Calculated properties

Crystal	Space group	System	Method	Remark	Result
tetragonal BaMg₂Ge₂ (100)	I4/mmm, No. 139	6.9 Å film	rVV10	-	surface energy 0.93 J/m²
tetragonal MoGeSi (110)	P4/mmm, No. 123	4.6 Å film	LDA	-	E_vac − EF 4.53 eV
tetragonal Ta₄Al₅ (110)	I4/mmm, No. 139	12.5 Å film	r2SCAN-L	-	E_vac − EF 4.46 eV
tetragonal ZrTiSn (100)	I4/mmm, No. 139	7.9 Å film	HSE06	doubtful: it includes the strain energy of another functional's geometry	surface energy 1.91 J/m²
tetragonal ordered MgS₀.₅Te₀.₅	I4̄2d, No. 122	-	HSE06	-	unit-cell edge length a 6.074 Å; c 11.99 Å
RbK3Na2As2	P3m1	(11-20) surface, 8.0 Å film	HISS	-	theoretical lowest direct band-gap energy E_dir 0.394 eV
Co4SnSb12	Im-3	neutral Co vacancy, 34-atom cell, from the pure elements	r2SCAN+rVV10	doubtful	E_f 1.39 eV
La4Y4Sc	I4/mmm	(001) surface, 10.1 Å film	r2SCAN	-	mean distance to the closest neighbouring atom 3.424 Å; slab thickness d between the centres of the outermost atoms 7.682 Å; closest atom–atom distance 3.302 Å